Calculated properties

1. a-In–Ga–Zn–O with cation ratio In:Ga:Zn = 3:2:1, O atom (bonded to 2 In and 1 Ga; 2.77 Å from the defect) at interstitial H (charge -1; as H on metal; nearest metals Zn at 1.8 Å, In at 1.9 Å, Ga at 2.9 Å, Zn at 3.1 Å and In at 3.1 Å): LAK on r2SCAN geometries (remark: such values missed their lab check; a learned potential made the glass; usually not the lowest form at this charge) C_Q (e²qQ/h) of ¹⁷O 4.67 MHz
2. gas-phase reaction AsCl2(OEt) → AsCl2 + OEt: r2SCAN-D4//PBE0-D3(BJ) (remark: not checked against measurements) BDE at 298 K 289.6 kJ/mol
3. formation of the GeH$_2$I⁺/H⁻ ion pair in electron collisions with free GeH$_3$I molecules: r2SCAN-D4//ωB97X-D3(BJ) (remark: not checked against measurements) reaction threshold energy from thermochemistry at 0 K 10.42 eV
4. formation of the NbBr⁺/O⁻ ion pair in electron collisions with free NbOBr molecules: ωB97M-V//ωB97X-D3(BJ) (remark: not checked against measurements) reaction threshold energy from thermochemistry at 0 K 13.07 eV
5. amorphous Ga-Zn oxide (Ga:Zn = 1:2), O atom (bonded to 1 Ga and 2 Zn; 2.76 Å from the defect) at interstitial H (charge -1; as H on metal; nearest metals Zn at 1.7 Å, Zn at 1.7 Å, Zn at 2.8 Å, Ga at 2.8 Å and Zn at 3.1 Å): HSE06 on r2SCAN geometries (remark: such values missed their lab check; a learned potential made the glass; usually not the lowest form at this charge; the sign means little, as η is near 1) C_Q (e²qQ/h) of ¹⁷O 3.98 MHz
6. surface step cyclo[CH(SiI$_3$)CHCHCHCH]* → (Cp)* + SiI$_3$* on the Si-terminated C54-TiSi$_2$(111) surface: RPBE//rev-vdW-DF2 (remark: not checked against measurements; the surface itself rearranges) reaction energy with each species adsorbed separately -0.77 eV
7. [AlF$_5$(H$_2$O)]²⁻ in aqueous solution, octahedral coordination, spin singlet: ωB97M-V/SMD//B3LYP-D4 with no outer waters Al IAO atomic charge 1.50 e, IAO atomic charge averaged over the F ligands -0.73 e, net charge of the inner-sphere water molecule in the intrinsic atomic orbital basis 0.13 e, intrinsic atomic orbital (IAO) charge of the most positive hydrogen 0.423 e
8. a Si vacancy near the interface of SiO2 on Si(110), 1.0 Å into the Si from interface 1, at a site bonded to 1 O + 3 Si: DFT-HSE06 (remark: one site in one model; one charge is only metastable; includes a wider rearrangement of the stack; this method missed its lab check) charge transition level above the Si VBM for -2 → -1, at the fixed geometry of the initial charge state 1.28 eV, Franck-Condon relaxation energy in charge state -1 after the vertical transition from -2 0.25 eV, configuration coordinate displacement ΔQ for the -1/-2 transition 2.7 amu^½ Å
9. bare Si(100), with buckled dimers (p(2×2)), surface Si atom (bonded to 3 Si, and to C of the adsorbate; 0.5 Å below the adsorbate-free surface's top heavy atom) beside intact adsorbed Mo(CO)6, coverage 0.85 per nm²: r2SCAN ΔSCF on r2SCAN+rVV10 geometries (remark: its lab check passed, but had no case like this; at best metastable, as a reacted form is lower) silicon 2p3/2 ionisation energy referred to the adsorbate-free surface's vacuum level after calibration against a single measured line 104.27 eV, Si 2p3/2 BE shift from the substrate signal 0.03 eV, Si 2p3/2 CLS in the initial-state approximation, relative to the substrate peak -0.02 eV, final-state contribution to the Si 2p3/2 core-level shift relative to the substrate peak 0.05 eV
10. elementary step CH$_2$CHCH$_2$* + O* → CH$_2$CHCH* + OH* on Rh(211): RPBE//rev-vdW-DF2 E$_{TS}$ − E$_{IS}$, with the reactants adsorbed separately as the initial state 2.06 eV
11. rutile-type TiO$_2$–GeO$_2$ superlattice with (110) interfaces, 2 and 2 cation planes in turn, stress-free, space group Pmma, the ideal rutile cell's axes a ≤ b: PBEsol on r2SCAN+rVV10 geometries (remark: not checked against measurements) mean Ti Born charge Z* parallel to a 5.48 e, site-averaged b-axis Born effective charge of titanium 5.48 e, Born effective charge along c averaged over all Ti ions 7.65 e, mean Ge Born charge Z* parallel to a 4.67 e, site-averaged b-axis Born effective charge of germanium 4.67 e, Born effective charge along c averaged over all Ge ions 4.46 e
12. C$_2$H$_4$ adlayer on the Si-terminated IrSi(011) surface (axes b < a < c), periodic surface cell of 1.57 square nanometres: rev-vdW-DF2 (remark: not checked against measurements; a forced packing, past saturation) E$_{ads}$ per adsorbate at 6.4 nm⁻² (average, negative = bound) -0.85 eV, E$_{ads}$ per adsorbate at 7.6 nm⁻² (average, negative = bound) -0.24 eV
13. sulfur at the Σ13 (431)[$\bar{1}$11] symmetric tilt boundary of face-centered cubic Cu, substitutional at a Cu site 1.6 Å from the GB plane, one solute per 0.98 nm²: DFT-r2SCAN (remark: this method missed its lab check) dopant or impurity segregation energy, bulk Cu substitutional site as zero (negative if trapped) -0.52 eV
14. otherwise clean Si(001)-(2×1) with all first-layer atoms being Ge, reaction PHC(CH3)3* → PC(CH3)3* + H* (decomposition of an adsorbed fragment; the group's H moves to a surface Ge atom that is three or more bonds from its site, and its P atom bonds to a surface Ge atom that is two bonds from its site) at the two atoms of one dimer (Ge-PHC(CH3)3 and Ge-H), 2.36 nm² simulation cell: rev-vdW-DF2//r2SCAN+rVV10 (remark: r2SCAN+rVV10 missed its lab check on barriers) forward reaction barrier, E$_a$,fwd 1.29 eV, energy barrier of the reverse step 1.01 eV
15. polar orthorhombic HfO$_2$ containing Si on 3.12% of cation sites and uncompensated V_O on 1.56% of O sites, no applied stress, random alloy modelled by one Hf$_{31}$SiO$_{63}$ SQS, single-domain, axis convention: 1 the longest axis, 3 parallel to P on the fluorite-referenced branch: DFT-r2SCAN (remark: not checked against measurements) elastic modulus C11 358 GPa, elastic modulus C22 396 GPa, elastic modulus C33 393 GPa, elastic modulus C23 132 GPa, elastic modulus C13 103 GPa, elastic modulus C12 136 GPa
16. a-SiO$_2$ (4.1 OH/nm²), HfCl4 adsorbed on a full inhibitor layer of dichlorodimethylsilane (bound by SiMe2Cl2 + H* → SiC2H6Cl* + HCl; 2.8 per nm²), less one molecule per cell,, 1.45 nm² periodic slab model: r2SCAN+rVV10 (remark: one patch of a glass that a learned potential made; the slab has a lower form) minimum interatomic distance between Hf of the adsorbed molecule and O of the substrate surface 2.30 Å, height of the precursor Hf atom above the topmost heavy atom of the undisturbed layer -1.1 Å, net Bader charge on the adsorbed molecule -0.03 e